We ran DFT-PBEsol on CdPd7 [#225] (remark: doubtful) and found that its DOS within ~0.2 eV of E_F is 1.447 states/eV per atom.
When CuGaZr [#194] is calculated with revTPSS (remark: doubtful: it includes the strain energy of another functional's geometry), the ΔH_f is -0.5 eV/atom.
When C2H6N4Se2 [#14] (biaxially strained by +1.5% in the (001) plane, cell otherwise fixed) is calculated with DD-RSH-CAM, the computed E_g (direct) is 3.096 eV.
When Cl6Mg2Pb [#162] is calculated with PET-MAD-S 1.6 (machine-learned potential), the Hill-averaged shear modulus G_H is 16.55 GPa, the modulus of elasticity (Hill average) is 43.45 GPa, the elastic constant C11 is 65.74 GPa, the elastic constant C12 is 30.56 GPa, the elastic constant C13 is 27.73 GPa and the elastic constant C33 is 48.59 GPa.
When B2 InPd (+1.2% (110) biaxial strain) is calculated with hybrid DFT (HSE06), the DOS within ~0.2 eV of E_F is 0.253 states/eV per atom and the mean Fermi velocity ⟨v_F⟩ is 14.20 10⁵ m/s.
When MnSe3Ta [#11] (P = 1 GPa) is calculated with rVV10, the volume is 21 Å3/atom.
We ran hybrid DFT (HSE06) on SrLi4Ge3 [P4/mmm] and found that its bulk modulus B is 30 GPa.
When AsBa2GaPd6 [#166] is calculated with hybrid DFT (HSE06), the volume is 22 Å3/atom.
When AlAsLaP [#8] is calculated with DFT (r2SCAN), the density ρ is 4.314 g/cm3, the mean nearest-neighbour distance is 2.490 Å, the unit-cell edge length a is 14.41 Å, the unit cell dimension b is 4.141 Å, the c is 7.154 Å and the conventional-cell β is 101.4 °.
We ran OFR2 on Fe2ScTi [#123] and found that its ΔH_f is -0.2 eV/atom.
When GePbSn2 [#122] (uniaxial strain ∥ [001]: +1.5%, transverse dimensions constant) is calculated with DFT-PBEsol, the DOS within ~0.2 eV of E_F is 0.117 states/eV per atom, the energy relative to the unstrained structure is 1.182 meV per atom and the applied uniaxial stress (σ > 0 for tension) is 0.897 GPa.
When Na2ZnSiS4 [I-4] (at 2 GPa) is calculated with DFT (r2SCAN), the electron band mass is 0.31 m0.
When AlBMn [#12] (+2.4% (001) biaxial strain) is calculated with hybrid DFT (HSE06), the computed energy gap is 0.7 eV.
When AlB4N5 [I-4m2] (-1.5% biaxial strain in the (100) plane, other dimensions held) is calculated with hybrid DFT (HSE06), the computed E_g (direct) is 4.939 eV, the energy relative to the unstrained structure is 9.376 meV per atom and the average in-plane normal stress (+ tensile, − compressive) is -15.27 GPa.
When elpasolite Cs2F6GaK (+3% uniaxial deformation along [001]) is calculated with DFT-PBEsol (remark: doubtful), the direction-averaged hole mass m_h (harmonic mean) is 9.251 m0.
We ran WC on CuSb3Ti2 [#115] and found that its DOS within ~0.2 eV of E_F is 0.773 states/eV per atom.